| formula | symmetry | functional | real dielectric function ε1(633 nm) | ε2 at 633 nm |
|---|---|---|---|---|
| monoclinic Pd₃Bi₂Sb₂ (palladium bismuth antimonide) | C2/m, No. 12 | DFT (r2SCAN) | -13 | 23 |
| monoclinic Ti₅Pd₅Cu₂ intermetallic | C2/m, No. 12 | DFT (r2SCAN) | 2.8 | 21 |
| rhombohedral Ni₃In₂Se₂ (nickel indium selenide) | R-3m, No. 166 | DFT (r2SCAN) | 5.1 | 14 |
| tetragonal Zr₂InSb₃ (zirconium indium antimonide) | P-4m2, No. 115 | DFT (r2SCAN) | 12 | 14 |
| rhombohedral AgIn₄SnSe₈ (silver indium tin selenide) | R3m, No. 160 | r2SCAN+rVV10 | 8.9 | 2.0 |
| La2Pd4InSb3 | P-4m2 | DFT (r2SCAN) | 1.5 | 15 |
| ScCoSi2 | Immm | DFT (r2SCAN) | 5.4 | 15 |
| monoclinic PtAlTe₄ (platinum aluminum telluride) | C2/m, No. 12 | r2SCAN+rVV10 | 4.6 | 24 |
| MAB phase Mo₂AlB₂ | - | DFT (r2SCAN) | 14 | 11 |
| orthorhombic Sc₂Pd₅Au intermetallic | Pbam, No. 55 | DFT (r2SCAN) | 23 | 34 |
| cubic MnS₂ (manganese sulfide) | Fd-3m, No. 227 | DFT (r2SCAN) | 5.2 | 18 |
| monoclinic Y₅SiSe₅ | C2/m, No. 12 | r2SCAN+rVV10 | 4.9 | 5.9 |
| La2TcPt3Si4 | P-4m2 | DFT (r2SCAN) | 2.7 | 23 |
| orthorhombic Y₂Ni₃ intermetallic | Cmce, No. 64 | DFT (r2SCAN) | -4.2 | 25 |
| SrMgZnIn2 | I4mm | DFT (r2SCAN) | -4.7 | 17 |
| hexagonal MgFe₂ intermetallic | P6₃/mmc, No. 194 | DFT (r2SCAN) | -5.1 | 16 |
| cubic AmO₂ (americium oxide) | Fm-3m, No. 225 | DFT (r2SCAN) | 0.66 | 1.7 |
| AgMnS2 | P63/mmc | DFT (r2SCAN) | 6.5 | 6.0 |
| orthorhombic NaBaRh₄P₄ (sodium barium rhodium phosphide) | Cmmm, No. 65 | DFT (r2SCAN) | 4.1 | 9.2 |
| monoclinic Ag₂Au₃Zn₈ intermetallic | C2/m, No. 12 | DFT (r2SCAN) | -22 | 17 |
| AuSc4Se2S | P2/m | DFT (r2SCAN) | -0.18 | 12 |
| TbOsGa3 | Pm-3m | DFT (r2SCAN) | 7.9 | 22 |
| Ga | Cmcm | DFT (r2SCAN) | -34 | 47 |
| YSc2SiC | P4/mmm | DFT (r2SCAN) | 7.4 | 15 |
| cubic Y₂MgAl intermetallic | Fm-3m, No. 225 | DFT (r2SCAN) | 1.8 | 26 |
| PtZn2 | Immm | DFT (r2SCAN) | -9.5 | 9.9 |
| cubic Ti₃NiAl₂N (titanium nickel aluminum nitride) | Fd-3m, No. 227 | DFT (r2SCAN) | -0.84 | 17 |
| tetragonal ScRu₂Si (scandium ruthenium silicide) | P4/mmm, No. 123 | DFT (r2SCAN) | 8.8 | 12 |
| tetragonal SrNiRhGe₂ (strontium nickel rhodium germanide) | P4/nmm, No. 129 | DFT (r2SCAN) | -5.2 | 15 |
| tetragonal Sr₂Pt₃CuGe₄ (strontium platinum copper germanide) | P-4m2, No. 115 | DFT (r2SCAN) | -9.6 | 14 |
| orthorhombic NbVB₃ (niobium vanadium boride) | Cmcm, No. 63 | DFT (r2SCAN) | -2.0 | 22 |
| hexagonal SrLaZn₄ intermetallic | P6/mmm, No. 191 | DFT (r2SCAN) | -5.3 | 16 |